{"compound": "tantalum in place of an nickel atom in amorphous Ni55W45", "system": "arithmetic mean over sites", "method": "RPBE on r²SCAN geometries", "remark": "not checked against measurements; a learned potential made the glass; only 2 sites gave a value; sites were chosen for an easy hop of the host's atom", "energy gained on bringing a Ni vacancy from far away to a neighbouring site [eV]": 0.16}
{"compound": "germanium in place of an nickel atom in amorphous Ni55W45", "system": "arithmetic mean over sites", "method": "PBEsol on r²SCAN geometries", "remark": "not checked against measurements; a learned potential made the glass; only 2 sites gave a value; sites were chosen for an easy hop of the host's atom", "energy gained on bringing a Ni vacancy from far away to a neighbouring site [eV]": 0.11, "E_m into a neighbouring V_Ni [eV]": 0.92}